Simulation summary

formula	symmetry	case	method	remark	result
Hf6In2N	#164	(0001) surface plane, d_slab = 15.3 Å	r2SCAN+SOC	-	average DOS within approximately ±0.2 eV of the Fermi level 1.026 states/eV per atom
MgYAl	#194	-	hybrid DFT (HSE06)	-	average DOS within approximately ±0.2 eV of the Fermi level 0.252 states/eV per atom
ZrTiTe3	#11	-	DFT (PBEsol)	-	average DOS within approximately ±0.2 eV of the Fermi level 0.706 states/eV per atom
TaCo8	#139	(101) surface plane, d_slab = 9.6 Å	hybrid DFT (HSE06)	-	average DOS within approximately ±0.2 eV of the Fermi level 0.188 states/eV per atom; spin polarization near EF 15.35 %; largest atomic spin magnetic moment 2.204 Bohr magnetons
Ag2SbTe2Se	#36	(010) surface plane, d_slab = 10.8 Å	DFT (PBEsol)	-	average DOS within approximately ±0.2 eV of the Fermi level 0.278 states/eV per atom
Zr2TiNb2N5	#107	(110) surface plane, d_slab = 6.6 Å	HSE12s	doubtful: the cell's symmetry or starting geometry may have kept it from a lower structure	average DOS within approximately ±0.2 eV of the Fermi level 0.256 states/eV per atom
NbNiGe	#62	(100) surface plane, d_slab = 12.5 Å	DFT-LDA	-	average DOS within approximately ±0.2 eV of the Fermi level 0.878 states/eV per atom
Sc2GaSn3	#141	(101) surface plane, d_slab = 8.2 Å	hybrid DFT (HSE06)	-	average DOS within approximately ±0.2 eV of the Fermi level 0.469 states/eV per atom
FePt2	#141	(101) surface plane, d_slab = 7.6 Å	DFT (PBEsol)	-	average DOS within approximately ±0.2 eV of the Fermi level 1.032 states/eV per atom; spin polarization near EF -27.34 %; largest atomic spin magnetic moment 3.176 Bohr magnetons
YNi4Sn6	I-42m	(001) surface, 13.9 Å film	hybrid DFT (HSE06)	-	average DOS within approximately ±0.2 eV of the Fermi level 0.365 states/eV per atom
TiCoNiCu	P4mm	(110) surface, 8.4 Å film	mBEEF	-	average DOS within approximately ±0.2 eV of the Fermi level 0.575 states/eV per atom; spin polarization near EF -28.34 %; largest atomic spin magnetic moment 1.295 Bohr magnetons
Ca3CuN2O	#123	(110) surface plane, d_slab = 7.4 Å	hybrid DFT (HSE06)	-	average DOS within approximately ±0.2 eV of the Fermi level 0.282 states/eV per atom
VPd	Pnma	(110) surface, 5.9 Å film	DFT (r2SCAN)	doubtful: the cells may be in different spin or electronic states, so their differences needn't come from the stated change	average DOS within approximately ±0.2 eV of the Fermi level 0.841 states/eV per atom
BaWFeP2	#119	(100) surface plane, d_slab = 5.8 Å	PBEsol+SOC	-	average DOS within approximately ±0.2 eV of the Fermi level 0.694 states/eV per atom; largest atomic spin magnetic moment 2.130 Bohr magnetons; maximum magnitude of the site-projected orbital moment 0.061 Bohr magnetons
ZrPd5Ag2	#139	(100) surface plane, d_slab = 10.1 Å	DFT (r2SCAN)	-	average DOS within approximately ±0.2 eV of the Fermi level 0.272 states/eV per atom
Pt4Pd3Sb	I4/mmm	(100) surface, 7.9 Å film	DFT (r2SCAN)	-	average DOS within approximately ±0.2 eV of the Fermi level 1.071 states/eV per atom
Mg2YAg	-	film with its surfaces parallel to the (110) planes, ~7 Å thick, outermost Mg replaced by In	DFT (r2SCAN)	-	average DOS within approximately ±0.2 eV of the Fermi level 0.551 states/eV per atom
Zr2CoGa	#11	-	DFT (r2SCAN)	-	average DOS within approximately ±0.2 eV of the Fermi level 0.696 states/eV per atom
NbWS3Se	Pm	sheet, 2 layers	rev-vdW-DF2	-	average DOS within approximately ±0.2 eV of the Fermi level 0.459 states/eV per atom
Pt4AgCu5	#123	-	hybrid DFT (HSE06)	-	average DOS within approximately ±0.2 eV of the Fermi level 0.354 states/eV per atom
Rh2Ni3	-	film with its surfaces parallel to the (001) planes, approx. thickness: 13 Å, orientation: {110} (parent cubic basis), substitution: Co for outermost Ni	DFT (PBEsol)	-	average DOS within approximately ±0.2 eV of the Fermi level 1.375 states/eV per atom; spin polarization near EF -22.14 %; largest atomic spin magnetic moment 1.875 Bohr magnetons
ZrMo3C2N2	#12	(010) surface plane, d_slab = 5.9 Å	hybrid DFT (HSE06)	-	average DOS within approximately ±0.2 eV of the Fermi level 0.425 states/eV per atom
Ta2WMo6	C2/m	(001) surface, 9.8 Å film	r2SCAN+SOC	-	average DOS within approximately ±0.2 eV of the Fermi level 0.740 states/eV per atom
Ti4CrAlN2	#187	(11-20) surface plane, d_slab = 4.4 Å	DFT (PBEsol)	-	average DOS within approximately ±0.2 eV of the Fermi level 0.826 states/eV per atom; largest atomic spin magnetic moment 0.000 Bohr magnetons